Calculated properties

DFT (LDA) run on MoN₂Ti (space group P3m1), neutral Mo vacancy (site 2 of 2), periodic cell with 32 atoms finished: electronic density of states near the Fermi level (within about 0.4 eV) = 0.505 states/eV per atom
DFT-PBEsol run on GaZr₂ (space group I4/mcm) finished: electronic density of states near the Fermi level (within about 0.4 eV) = 0.977 states/eV per atom